Within r2SCAN-L, MgPdAg4Au2 (Fmmm) (remark: doubtful: it includes the strain energy of another functional's geometry) is found to have an energy of mixing from MgPdAu6 and MgPdAg6 in the I4/mmm structure of -2.729 meV/atom.